Computed values

CoTeI, neutral missing iodine atom (V(I)) in a sheet, 36-atom cell
functional: r2SCAN+rVV10
electron work function: 5.18 eV

YTaO4 (I41md), (110) surface, 12.2 Å film
functional: rMS-RPBEl
remark: doubtful: it includes the strain energy of another functional's geometry
surface energy γ: 0.57 J m-2

CuGd, film, in (110) orientation,, about 12 Å thick, with Ag for the outermost Cu
functional: r²SCAN
electron work function: 3.28 eV

CoAgCs2I4Cl2 (C2/m)
functional: GGA-PBEsol
E_f: -0.97 eV per atom